Relaxed structures from a DFT study of interstitial In near the interface of amorphous Al2O3 on amorphous InGa3Zn2O8

They can include metastable forms and reference structures, such as a clean host or a free molecule. Learned potentials proposed many of the starting structures, and made any amorphous part.

A periodic cell (Al52Ga30In11O158Zn20, charge +2, net moment 1 μB), relaxed in HSE06:
271
Lattice="11 0 0 0 11 0 0 0 25.3497" pbc="T T T"
Ga 8.348 3.852 0.206
O 7.801 9.361 0.154
O 0.258 9.974 0.224
In 2.481 3.912 0.439
Zn 7.298 0.258 0.59
Zn 3.598 0.715 0.646
Ga 9.557 9.218 0.803
Ga 5.541 5.183 0.946
O 3.713 5.558 1.023
O 6.217 7.148 1.041
Ga 3.148 7.328 1.021
O 8.941 5.487 1.084
O 5.746 3.205 1.19
In 10.931 6.187 1.201
O 1.364 7.763 1.211
O 2.969 2.314 1.663
O 3.228 10.133 1.691
O 0.283 0.974 1.767
Zn 10.778 2.873 1.82
O 8.843 3.049 1.793
Zn 8.026 6.923 1.904
Zn 1.348 9.987 1.891
O 8.909 10.569 2.088
O 6.23 0.433 2.211
O 9.762 7.877 2.193
O 0.768 4.485 2.312
Ga 6.069 2.184 2.643
O 3.909 7.807 2.671
O 5.949 5.399 2.814
Ga 5.598 7.226 3.112
Ga 10.177 0.367 3.187
Zn 8.288 4.233 3.255
Ga 2.831 2.014 3.439
O 7.283 8.002 3.436
Ga 3.824 9.898 3.389
In 7.247 10.116 3.456
O 0.292 9.816 3.611
O 4.636 2.528 3.872
O 0.808 6.736 3.894
Ga 10.566 8.075 3.856
O 7.263 2.648 3.968
Zn 4.742 4.577 4.029
O 2.801 0.334 4.086
Ga 1.252 4.801 4.062
Zn 2.678 7.155 4.23
O 10.066 1.875 4.273
O 5.376 9.788 4.336
O 1.816 2.972 4.575
O 3.055 5.29 4.667
O 8.341 5.47 4.703
O 8.706 10.771 4.835
O 5.279 7.22 5.05
O 2.947 8.888 4.958
Ga 8.319 1.623 5.105
Zn 1.57 10.298 5.085
In 7.616 7.34 5.485
O 9.692 8.019 5.5
Ga 5.398 2.413 5.6
O 5.759 4.218 5.744
O 0.522 4.656 5.79
Zn 10.732 2.861 5.864
Ga 4.588 8.805 5.879
O 6.633 1.121 5.993
In 2.452 3.846 6.514
Zn 4.909 5.939 6.484
O 8.811 2.695 6.577
In 7.757 4.594 6.574
Zn 10.759 6.254 6.593
In 9.34 9.811 6.697
O 0.604 10.233 6.725
O 3.962 2.324 6.773
O 7.276 9.165 6.891
O 4.592 10.315 6.979
O 6.707 6.436 7.181
Ga 6.373 10.742 7.217
O 1.378 7.021 7.344
O 0.951 2.482 7.48
O 9.315 5.548 7.534
O 4.31 7.889 7.702
Zn 1.473 0.629 7.756
O 3.72 5.047 7.769
Ga 0.905 8.679 7.831
O 8.882 0.218 8.196
Ga 4.426 1.706 8.431
O 10.153 8.748 8.417
O 6.844 3.894 8.463
In 7.999 2.134 8.572
O 6.125 0.982 8.65
Zn 2.868 6.717 8.655
Ga 3.932 9.622 8.652
O 3.13 0.515 8.835
In 6.271 7.645 8.858
Ga 5.193 4.543 8.965
O 2.142 9.23 9.006
Ga 0.333 2.743 9.252
Zn 9.182 5.23 9.368
O 9.588 3.251 9.579
O 5.568 9.512 9.602
O 0.273 0.857 9.708
O 4.433 3.029 9.719
O 1.627 3.903 9.872
O 5.096 6.102 9.913
O 7.979 7.069 9.928
Ga 9.593 10.983 9.921
Ga 9.615 7.918 9.959
O 10.464 6.363 10.355
Zn 1.942 10.941 10.353
Zn 6.274 0.134 10.574
O 8.184 1.062 10.6
O 2.497 6.839 10.722
Ga 3.037 3.203 10.897
O 9.783 9.474 11.021
In 0.957 5.37 11.306
O 3.055 9.771 11.362
O 2.402 1.621 11.534
Ga 4.301 6.38 11.662
In 9.174 2.623 11.755
Zn 7.709 6.301 11.781
O 3.526 4.601 12.013
Ga 2.255 8.299 11.989
O 5.327 0.989 12.052
O 10.986 3.587 12.087
O 8.154 4.462 12.126
O 5.96 7.029 12.284
Zn 3.699 0.117 12.588
O 10.275 1.038 12.817
Ga 1.064 1.431 12.846
O 8.428 7.843 12.946
Ga 9.834 9.046 12.889
O 0.625 8.267 12.969
O 3.467 7.425 13.077
Ga 6.189 1.848 13.399
O 0.806 5.607 13.367
Ga 6.662 8.262 13.514
O 1.97 10.963 13.536
O 8.033 2.113 13.628
O 5.99 3.659 13.665
Al 7.819 4.089 13.837
Zn 4.131 4.168 13.773
O 6.537 10.052 13.784
Al 0.179 4.044 13.875
O 1.368 2.732 14.038
Al 0.762 7.052 14.311
O 9.727 10.003 14.453
Ga 9.441 0.927 14.597
O 9.538 4.042 14.586
O 7.492 5.606 14.788
Al 3.758 7.495 14.891
O 5.518 1.364 15.111
O 4.211 5.698 15.053
O 5.788 7.609 15.095
O 3.422 9.304 15.127
Al 2.049 10.449 15.19
O 10.344 7.276 15.291
Al 6.476 10.85 15.324
O 2.108 6.83 15.368
O 3.312 3.43 15.511
Al 5.887 5.79 15.647
Al 8.79 6.485 15.713
Al 1.516 2.506 15.82
O 0.844 4.281 15.848
O 8.072 0.38 15.909
O 10.555 1.906 15.874
Al 2.549 5.126 15.877
Al 9.989 8.978 15.956
O 2.328 0.947 16.058
O 8.314 8.203 16.106
O 0.717 9.631 16.056
Al 4.821 2.705 16.164
Al 9.863 3.573 16.377
O 5.864 4.125 16.486
O 5.786 9.806 16.539
Al 6.643 8.216 16.736
Al 4.123 9.358 16.766
O 9.049 5.193 16.933
O 8.168 2.886 16.963
O 4.118 7.642 17.027
O 6.739 6.378 17.188
Al 7.382 4.43 17.369
Al 8.057 1.226 17.47
O 2.652 5.29 17.623
O 4.391 1.955 17.661
O 2.965 10.198 17.666
O 1.633 2.578 17.766
Al 1.21 9.621 17.786
Al 2.767 1.034 17.912
O 10.28 9.122 18.117
O 10.419 3.486 18.191
Al 2.941 6.967 18.153
O 6.626 0.656 18.34
O 1.492 7.962 18.261
Al 1.291 4.335 18.373
O 9.455 0.822 18.476
Al 0.016 1.814 18.523
O 6.936 8.555 18.465
O 0.997 0.222 18.577
O 0.227 5.736 18.628
Al 9.561 5.071 18.946
Al 7.348 6.855 18.928
Al 10.843 7.448 18.965
O 7.589 4.798 19.093
O 9.091 6.872 19.081
Al 5.214 1.597 19.212
Al 9.545 10.258 19.342
Al 6.477 10.1 19.353
O 3.483 0.964 19.67
O 4.845 9.382 19.696
O 3.573 6.808 19.778
O 2.01 4.255 20.092
O 6.084 6.493 20.131
O 0.58 1.917 20.231
O 5.99 2.972 20.157
O 8.04 10.08 20.228
Al 1.097 0.168 20.46
Al 6.254 4.748 20.531
O 5.8 0.511 20.632
O 2.226 9.758 20.622
O 9.872 4.705 20.672
O 0.263 7.521 20.687
Al 5.008 7.863 20.666
Al 3.89 10.524 20.675
Al 3.037 5.53 20.843
O 10.543 10.353 20.755
Al 1.399 3.038 21.247
Al 6.637 1.872 21.48
O 4.48 4.729 21.528
Al 0.138 5.83 21.503
Al 1.805 8.161 21.535
O 6.3 8.619 21.741
O 1.87 6.263 21.925
O 3.683 8.118 21.931
Al 7.686 9.605 21.898
O 8.31 2.385 21.966
O 7.266 4.915 22.049
Al 8.963 4.241 22.143
O 2.789 2.461 22.239
O 1.096 0.439 22.257
O 0.502 3.966 22.405
O 3.998 10.938 22.501
Al 10.714 10.226 22.564
Al 4.204 3.411 22.679
O 9.196 9.102 22.689
O 9.905 6.024 22.762
O 7.195 0.128 22.874
O 5.69 2.468 22.863
Al 2.561 0.849 23.031
O 0.895 8.87 23.022
Al 8.522 1.412 23.456
Al 6.692 5.791 23.473
Al 9.384 7.505 23.47
Al 5.47 10.839 23.513
Al 4.246 8.024 23.554
O 10.025 0.535 23.85
O 9.311 3.78 23.934
O 5.268 6.669 23.902
O 7.751 7.108 23.982
Al 0.074 4.013 24.072
O 5.384 9.231 24.262
O 4.086 3.51 24.437
O 2.131 0.663 24.691
O 2.887 8.074 24.678
Al 5.757 2.636 24.76
O 6.686 4.571 24.816
Al 1.063 8.459 24.77
O 5.234 0.88 24.929
O 7.602 1.966 24.888
O 10.328 7.763 24.942
Al 6.616 8.121 24.921
O 0.984 5.202 24.994
Al 0.407 0.846 25.202
O 0.473 2.67 25.162

A periodic cell (Al52Ga30In11O158Zn20, charge +2, net moment 1 μB), relaxed in HSE06:
271
Lattice="11 0 0 0 11 0 0 0 25.3497" pbc="T T T"
Ga 8.412 3.764 0.158
O 7.86 9.358 0.192
O 0.248 9.86 0.249
In 2.604 3.914 0.377
Zn 7.491 0.282 0.672
Zn 3.597 0.677 0.67
Ga 9.561 9.049 0.882
Ga 5.641 5.206 0.955
O 6.047 7.17 1.042
O 8.916 5.321 1.15
O 3.776 5.498 1.09
Ga 3.207 7.273 1.067
O 5.793 3.178 1.2
In 10.888 6.114 1.177
O 1.393 7.676 1.241
O 9.169 2.674 1.464
Zn 0.129 2.828 1.611
O 0.417 0.897 1.714
O 2.945 2.322 1.684
O 3.266 10.125 1.78
Zn 1.397 9.829 1.875
O 8.957 10.479 2.134
O 6.323 0.401 2.236
O 9.78 7.728 2.279
O 0.736 4.504 2.385
Ga 6.079 2.149 2.651
Zn 8.274 6.319 2.727
O 3.914 7.759 2.752
O 6.017 5.43 2.853
Ga 5.67 7.274 3.019
Ga 10.259 0.37 3.069
Zn 8.937 3.571 3.084
Ga 2.814 2.049 3.471
Ga 3.837 9.946 3.486
In 7.273 9.997 3.476
O 7.317 7.901 3.564
O 0.306 9.803 3.589
O 4.652 2.549 3.883
O 7.369 2.597 3.895
Ga 10.572 8.073 3.918
Zn 4.735 4.598 3.956
Ga 1.196 4.856 4.136
O 8.963 5.118 4.149
O 0.853 6.769 4.088
O 2.811 0.391 4.168
O 10.038 1.835 4.204
Zn 2.742 7.166 4.294
O 5.396 9.809 4.396
O 1.754 2.989 4.609
O 3.08 5.265 4.717
O 8.635 10.73 4.906
O 2.93 8.938 5.006
Ga 8.291 1.54 5.117
Zn 1.528 10.328 5.085
O 5.26 7.306 5.246
O 9.681 8.049 5.544
Ga 5.374 2.438 5.622
O 5.869 4.237 5.702
Zn 10.842 2.77 5.781
In 7.948 4.575 5.877
O 0.488 4.664 5.898
O 6.624 1.178 6.037
In 7.452 7.378 6.02
Ga 4.516 8.874 6.007
Zn 4.786 5.872 6.415
O 8.841 2.752 6.474
Zn 10.687 6.349 6.524
In 2.403 3.887 6.594
In 9.312 9.85 6.71
O 0.484 10.27 6.662
O 3.981 2.449 6.802
O 4.569 10.448 7.005
O 7.224 9.216 7.1
O 8.921 5.892 7.19
Ga 6.335 10.838 7.322
O 1.257 7.066 7.427
O 0.964 2.42 7.466
O 6.199 6.301 7.723
O 3.625 5.13 7.769
Ga 0.816 8.733 7.837
Zn 1.455 0.551 7.856
O 4.067 8.138 7.903
O 8.859 0.317 8.171
O 10.068 8.819 8.443
Ga 4.463 1.957 8.507
In 8.037 2.274 8.524
O 6.153 1.188 8.653
Zn 2.793 6.722 8.732
Ga 3.822 9.882 8.715
O 7.054 4.081 8.838
O 1.935 9.718 8.827
Ga 5.366 4.888 8.913
O 3.205 0.755 8.957
Zn 8.636 5.303 9.067
In 5.965 7.843 9.105
Ga 0.327 2.793 9.214
O 9.615 3.332 9.485
O 5.494 9.789 9.639
O 4.485 3.342 9.692
O 0.229 0.943 9.751
O 1.586 3.992 9.832
Ga 9.574 0.032 9.898
Ga 9.457 7.96 9.938
O 4.784 6.285 10.05
O 7.755 7.291 9.975
O 10.041 6.25 10.203
Zn 1.921 0.14 10.431
Zn 6.306 0.325 10.589
O 8.194 1.121 10.596
O 1.979 6.974 10.586
Ga 3.045 3.387 10.85
O 9.749 9.516 10.999
In 0.639 5.431 11.178
O 2.989 9.791 11.266
O 2.432 1.783 11.53
In 9.162 2.667 11.722
Zn 7.842 6.329 11.788
Ga 4.438 6.334 11.873
Ga 2.178 8.293 11.887
O 5.315 1.036 12.085
O 10.979 3.587 12.066
O 3.537 4.669 12.087
O 8.167 4.481 12.159
O 6.075 6.978 12.398
Zn 3.703 0.108 12.537
O 10.295 1.079 12.81
Ga 1.076 1.538 12.821
Ga 9.857 9.132 12.874
O 3.466 7.484 12.982
O 8.501 7.875 12.955
O 0.623 8.358 12.989
O 0.63 5.687 13.278
Ga 6.194 1.868 13.435
O 1.988 0.042 13.489
O 8.038 2.124 13.627
Ga 6.753 8.271 13.576
O 5.991 3.677 13.693
Zn 4.106 4.101 13.809
O 6.573 10.063 13.801
Al 0.161 4.097 13.857
Al 7.822 4.103 13.857
O 1.378 2.814 14.037
Al 0.714 7.091 14.279
O 9.724 10.046 14.456
Ga 9.45 0.962 14.588
O 9.538 4.043 14.596
O 7.504 5.624 14.806
Al 3.747 7.511 14.839
O 4.216 5.718 15.011
O 5.532 1.374 15.138
O 5.785 7.626 15.104
O 3.412 9.318 15.082
Al 2.041 10.479 15.139
O 2.102 6.823 15.271
O 10.346 7.303 15.331
Al 6.498 10.86 15.343
O 3.319 3.442 15.536
Al 5.886 5.805 15.642
Al 8.793 6.506 15.741
Al 1.508 2.526 15.818
O 8.089 0.397 15.921
O 10.572 1.926 15.867
O 0.849 4.316 15.854
Al 2.548 5.151 15.864
O 2.326 0.962 16.037
Al 9.983 9.01 15.964
O 0.723 9.654 16.029
O 8.296 8.23 16.087
Al 4.83 2.715 16.186
Al 9.868 3.583 16.382
O 5.861 4.143 16.495
O 5.78 9.812 16.539
Al 6.636 8.225 16.747
Al 4.114 9.365 16.725
O 9.057 5.201 16.943
O 8.171 2.895 16.965
O 4.093 7.652 16.999
O 6.746 6.388 17.189
Al 7.386 4.441 17.369
Al 8.066 1.235 17.483
O 2.654 5.317 17.606
O 2.97 10.204 17.643
O 4.393 1.952 17.67
O 1.639 2.579 17.762
Al 1.215 9.629 17.758
Al 2.771 1.031 17.905
O 10.275 9.129 18.089
O 10.429 3.484 18.193
Al 2.944 6.985 18.156
O 1.487 7.972 18.246
O 6.638 0.645 18.34
Al 1.301 4.341 18.357
O 9.465 0.829 18.488
Al 0.03 1.814 18.537
O 6.946 8.552 18.47
O 1.006 0.216 18.576
O 0.235 5.734 18.63
Al 7.353 6.85 18.937
Al 9.57 5.067 18.951
Al 10.853 7.446 18.966
O 7.601 4.795 19.093
O 9.099 6.873 19.088
Al 5.224 1.576 19.211
Al 9.553 10.254 19.339
Al 6.486 10.088 19.367
O 3.492 0.943 19.67
O 4.854 9.358 19.699
O 3.567 6.811 19.78
O 6.02 2.943 20.144
O 2.04 4.233 20.063
O 6.077 6.466 20.119
O 0.6 1.893 20.244
O 8.056 10.07 20.235
Al 1.113 0.14 20.465
Al 6.259 4.724 20.527
O 5.811 0.485 20.624
O 2.245 9.732 20.626
O 9.884 4.68 20.671
O 0.285 7.5 20.688
Al 5.017 7.842 20.676
O 10.56 10.316 20.75
Al 3.909 10.501 20.679
Al 3.052 5.509 20.829
Al 1.452 3.016 21.227
Al 6.655 1.84 21.466
O 4.487 4.67 21.478
Al 0.151 5.807 21.511
Al 1.837 8.128 21.539
O 6.33 8.569 21.718
O 1.891 6.239 21.922
Al 7.705 9.555 21.898
O 8.33 2.329 21.953
O 7.278 4.88 22.047
O 3.703 8.098 21.951
Al 8.969 4.205 22.131
O 2.813 2.409 22.246
O 1.114 0.387 22.27
O 0.573 3.979 22.369
O 4.039 10.894 22.501
Al 4.239 3.367 22.648
Al 10.733 10.156 22.558
O 9.211 9.038 22.692
O 5.722 2.436 22.849
O 9.896 5.991 22.759
O 7.209 0.062 22.882
Al 2.593 0.781 23.035
O 0.913 8.809 23.04
Al 8.534 1.334 23.43
Al 6.686 5.748 23.477
Al 9.358 7.45 23.494
Al 4.276 7.92 23.573
Al 5.489 10.767 23.551
O 10.041 0.46 23.845
O 5.175 6.472 23.809
O 9.381 3.707 23.892
Al 0.142 3.922 24.029
O 7.714 7.084 24.023
O 5.43 9.134 24.265
O 4.138 3.47 24.409
O 2.178 0.483 24.689
O 2.919 8.003 24.715
O 7.599 1.91 24.847
Al 5.785 2.585 24.754
O 6.739 4.524 24.819
Al 1.086 8.376 24.781
O 5.21 0.848 24.93
O 0.638 2.549 25.024
O 0.995 5.103 25.023
O 10.334 7.656 24.968
Al 6.684 8.13 25.044
Al 0.45 0.716 25.153

A periodic cell (Al52Ga30In11O158Zn20, net moment 1 μB), relaxed in HSE06:
271
Lattice="11 0 0 0 11 0 0 0 25.3497" pbc="T T T"
Ga 8.414 3.826 0.143
O 7.886 9.361 0.161
O 0.253 9.869 0.232
In 2.56 3.893 0.379
Zn 7.566 0.308 0.69
Zn 3.604 0.669 0.677
O 5.964 7.15 0.828
Ga 5.598 5.129 0.881
Ga 9.572 9.044 0.905
O 3.757 5.486 1.026
Ga 3.184 7.26 1.026
O 5.776 3.155 1.148
O 8.921 5.393 1.084
In 10.91 6.118 1.187
O 1.387 7.687 1.177
O 9.142 2.716 1.425
Zn 0.093 2.828 1.613
O 0.378 0.908 1.694
O 2.965 2.306 1.669
O 3.279 10.126 1.789
Zn 1.407 9.877 1.863
O 8.945 10.511 2.102
O 6.266 0.385 2.161
O 0.812 4.481 2.301
O 9.817 7.741 2.307
Ga 6.036 2.132 2.617
O 6.053 5.458 2.732
Ga 5.693 7.303 2.692
O 3.936 7.752 2.678
Zn 8.336 6.304 2.765
Ga 10.241 0.368 3.095
Zn 8.927 3.496 3.125
O 7.246 7.973 3.351
Ga 2.835 2.085 3.472
Ga 3.831 9.968 3.515
In 7.23 10.074 3.48
O 0.333 9.836 3.557
O 7.355 2.518 3.826
O 4.665 2.59 3.864
O 1.014 6.763 3.884
Ga 10.72 8.055 3.922
Zn 4.856 4.671 3.979
Ga 1.257 4.864 4.073
O 9.047 5.08 4.099
O 2.82 0.423 4.163
O 10.024 1.873 4.18
Zn 2.901 7.133 4.322
O 5.386 9.812 4.433
O 1.726 2.99 4.571
O 3.13 5.208 4.665
O 8.665 10.736 4.869
O 2.881 8.966 4.972
Ga 8.289 1.563 5.131
Zn 1.51 10.388 5.091
O 5.028 7.296 5.324
Ga 5.413 2.494 5.607
O 9.966 8.048 5.584
O 5.948 4.269 5.676
In 7.232 7.454 5.721
Zn 10.789 2.877 5.8
O 0.533 4.734 5.823
O 6.609 1.168 5.989
In 8.048 4.849 5.954
Ga 4.401 8.881 6.079
O 8.793 2.822 6.441
Zn 4.84 5.812 6.521
In 2.409 3.915 6.561
Zn 10.745 6.371 6.613
In 9.286 9.78 6.692
O 0.496 10.31 6.686
O 4.007 2.48 6.781
O 7.157 9.226 7.047
O 4.5 10.479 7.027
Ga 6.29 10.851 7.273
O 0.952 2.47 7.46
O 9.247 5.581 7.455
O 1.323 7.108 7.478
Zn 1.469 0.595 7.841
O 3.584 5.114 7.803
Ga 0.829 8.773 7.836
O 6.202 6.162 7.87
O 4.075 8.159 7.945
O 8.869 0.308 8.141
Ga 4.457 1.982 8.492
In 8.037 2.274 8.469
O 10.077 8.824 8.469
O 6.143 1.191 8.624
Zn 2.822 6.712 8.756
Ga 3.814 9.909 8.763
O 1.939 9.734 8.87
O 3.184 0.805 8.987
O 7.091 4.015 9.136
Ga 5.432 4.876 9.059
In 5.984 7.852 9.064
Ga 0.344 2.792 9.217
Zn 8.728 5.147 9.215
O 9.621 3.248 9.549
O 4.485 3.336 9.726
O 5.46 9.786 9.682
O 0.231 0.948 9.77
Ga 9.579 0.007 9.866
O 1.581 4.01 9.862
Ga 9.439 7.973 9.951
O 4.759 6.316 10.104
O 7.71 7.456 10.088
Zn 1.89 0.145 10.444
O 9.937 6.269 10.418
Zn 6.312 0.314 10.571
O 8.188 1.05 10.618
O 1.96 7.004 10.621
Ga 3.043 3.4 10.863
O 9.806 9.517 11.03
In 0.654 5.458 11.173
O 2.964 9.821 11.32
O 2.437 1.81 11.592
In 9.121 2.628 11.685
Zn 7.897 6.335 11.784
Ga 4.454 6.349 11.911
Ga 2.178 8.308 11.921
O 10.957 3.571 12.014
O 5.325 1.04 12.094
O 3.524 4.685 12.114
O 8.202 4.471 12.208
Zn 3.688 0.161 12.533
O 6.105 6.902 12.483
O 10.297 1.124 12.873
Ga 1.078 1.58 12.867
Ga 9.867 9.126 12.884
O 3.477 7.496 13.016
O 8.527 7.853 13.028
O 0.641 8.36 13.053
O 0.596 5.675 13.304
Ga 6.195 1.864 13.443
O 1.984 0.088 13.531
Ga 6.769 8.249 13.591
O 8.033 2.127 13.669
O 5.99 3.671 13.728
Al 0.055 4.08 13.721
Zn 4.108 4.104 13.814
O 6.579 10.04 13.82
Al 7.823 4.085 13.883
O 1.29 2.888 14.109
Al 0.712 7.073 14.309
O 9.727 10.042 14.475
Ga 9.452 0.959 14.613
O 9.557 4.047 14.643
O 7.513 5.597 14.847
Al 3.748 7.506 14.863
O 4.223 5.712 15.037
O 5.531 1.36 15.15
O 5.792 7.617 15.13
O 3.398 9.314 15.104
Al 2.033 10.482 15.158
O 2.104 6.787 15.292
Al 6.5 10.85 15.349
O 10.357 7.288 15.378
O 3.318 3.43 15.537
Al 5.89 5.795 15.654
Al 8.798 6.497 15.763
O 8.088 0.383 15.938
O 10.565 1.913 15.923
Al 1.472 2.521 15.874
Al 2.583 5.133 15.906
Al 9.981 9.002 15.974
O 0.72 9.652 16.048
O 2.314 0.965 16.055
O 8.296 8.218 16.111
Al 4.827 2.702 16.189
O 0.894 4.29 16.161
Al 9.878 3.576 16.422
O 5.85 4.132 16.516
O 5.78 9.809 16.55
Al 4.112 9.373 16.739
Al 6.628 8.214 16.757
O 8.161 2.886 16.97
O 9.053 5.191 16.969
O 4.096 7.661 17.008
O 6.74 6.375 17.207
Al 7.38 4.432 17.375
Al 8.059 1.228 17.493
O 2.724 5.322 17.642
O 4.386 1.939 17.672
O 2.959 10.204 17.652
O 1.632 2.527 17.822
Al 1.211 9.62 17.773
Al 2.762 1.025 17.923
O 10.269 9.113 18.096
O 10.396 3.462 18.233
Al 1.264 4.35 18.226
Al 2.953 6.993 18.164
O 1.487 7.963 18.249
O 6.63 0.629 18.339
O 9.456 0.822 18.497
O 6.935 8.537 18.482
O 0.979 0.191 18.599
Al 0.022 1.805 18.563
O 0.214 5.739 18.591
Al 7.344 6.838 18.949
Al 9.565 5.061 18.955
Al 10.844 7.434 18.962
O 7.592 4.784 19.099
O 9.087 6.866 19.108
Al 5.219 1.553 19.208
Al 9.559 10.25 19.337
Al 6.475 10.07 19.379
O 3.486 0.929 19.675
O 4.827 9.352 19.664
O 3.565 6.823 19.788
O 1.99 4.246 20.021
O 6.03 2.915 20.123
O 6.061 6.449 20.117
O 8.061 10.079 20.218
O 0.574 1.871 20.272
Al 1.095 0.127 20.478
Al 6.241 4.7 20.509
O 5.807 0.463 20.617
O 2.217 9.718 20.603
O 9.882 4.677 20.669
O 0.286 7.477 20.679
Al 5.003 7.837 20.654
Al 3.881 10.472 20.672
Al 3.035 5.486 20.785
O 10.546 10.304 20.761
Al 1.443 3.03 21.194
O 4.466 4.624 21.409
Al 6.655 1.818 21.453
Al 0.164 5.787 21.512
Al 1.832 8.119 21.527
O 6.337 8.591 21.64
O 8.329 2.318 21.931
O 1.91 6.235 21.909
O 3.695 8.152 21.922
Al 7.711 9.562 21.875
O 7.275 4.859 22.014
Al 8.958 4.185 22.11
O 2.795 2.411 22.225
O 1.115 0.359 22.279
O 0.576 3.986 22.353
O 4.02 10.899 22.475
Al 4.223 3.368 22.632
Al 10.725 10.149 22.568
O 9.203 9.037 22.683
O 7.203 0.067 22.849
O 5.71 2.435 22.818
O 9.908 5.989 22.757
Al 2.587 0.792 23.035
O 0.897 8.79 23.025
Al 8.532 1.34 23.422
Al 6.671 5.744 23.424
Al 9.365 7.448 23.483
Al 4.269 7.896 23.532
Al 5.476 10.767 23.511
O 5.124 6.412 23.617
O 10.033 0.462 23.833
O 9.37 3.696 23.865
O 7.695 7.092 23.943
Al 0.131 3.937 24.012
O 5.444 9.12 24.183
O 4.123 3.467 24.39
O 2.174 0.497 24.688
Al 5.772 2.553 24.72
O 2.925 8.005 24.675
O 7.581 1.895 24.821
O 6.736 4.527 24.771
Al 1.079 8.377 24.77
O 5.169 0.839 24.875
O 0.629 2.56 25.003
O 0.987 5.124 24.982
O 10.317 7.671 24.96
Al 6.723 8.172 24.966
Al 0.444 0.725 25.154
